Computed values

At the r²SCAN+rVV10 level, a vacuum-separated Hf$_{0.5}$Zr$_{0.5}$O$_2$ ($\bar{1}$11) slab containing 5 cation layers and constructed from the monoclinic structure (space group P21/c) (Hf/Zr/Hf/Zr plane sequence, 4 O replaced per side per 44 Å² cell, with 2 F for every O removed) (remark: not checked against measurements) shows a mean bond length of F bound to 1 cation (at the face with the lower vacuum level) of 1.88 Å, a mean Bader charge of F bound to 1 cation (at the face with the lower vacuum level) of -0.65 e, a ⟨d$_M$–F⟩ for μ_2-F at the lower-E$_{vac}$ surface of 2.15 Å, a mean Bader charge on F atoms coordinated by 2 cations on the lower-vacuum-level face of -0.73 e, a ⟨d$_M$–F⟩ for μ_3-F at the lower-E$_{vac}$ surface of 2.24 Å and a mean Bader charge on F atoms coordinated by 3 cations on the lower-vacuum-level face of -0.78 e.
At the r²SCAN+rVV10 level, an unsupported 2-cation-layer (111) slab cleaved from ferroelectric o-ZrO$_2$ (Pca21) (polar axis [001], substitutions of 2 F for one O, 4 per side per 46 Å², surfaces named by the polarization before relaxation) (remark: not checked against measurements; the film left that phase as it relaxed, and what it became depends on the search; the phase may yet survive in DFT) shows a mean bond length of F bound to 1 cation (at the polarization's negative face) of 1.88 Å, a mean Bader charge of F bound to 1 cation (at the polarization's negative face) of -0.66 e, an average M–F_2c bond length on the negative polar face of 2.15 Å, a mean Bader charge on F atoms coordinated to 2 cations on the negatively poled surface of -0.75 e, an average M–O_3c bond length on the negative polar face of 2.12 Å and a mean Bader charge on O atoms coordinated to 3 cations on the negatively poled surface of -1.29 e.
At the r²SCAN+rVV10 level, a free-standing (101) film of 8 cation layers cut from polar orthorhombic (Pca21) HfO2 (polar axis c, with 3 HF taken up on each face per 36 Å² cell) (remark: not checked against measurements; it may have no barrier to the lower form; only metastable) shows a mean bond length of F bound to 1 cation (at the polarization's positive face) of 1.97 Å, a mean Bader charge of F bound to 1 cation (at the polarization's positive face) of -0.74 e, a mean M–(μ_2-F) bond distance on the face with positive bound charge of 2.13 Å, an average q$_{Bader}$ of F bound to 2 cations (P+ face) of -0.77 e, a mean M–(μ_3-O) bond distance on the face with positive bound charge of 2.06 Å and an average q$_{Bader}$ of O bound to 3 cations (P+ face) of -1.28 e.